Simulation summary

Within r2SCANh, half-Heusler BiPdLa is found to have an isotropic modulus of rigidity of 36.5 GPa, an orientation-averaged Young's modulus of 94.7 GPa, a Poisson coefficient ν in the isotropic approximation of 0.297, a stiffness matrix element C11 of 138 GPa, a stiffness matrix element C12 of 47.7 GPa and a stiffness matrix element C13 of 47.7 GPa. Experimentally, BiPdLa (F-43m) has a Young's modulus of 83 GPa (half-Heusler, polycrystal, spark plasma sintered, PEM).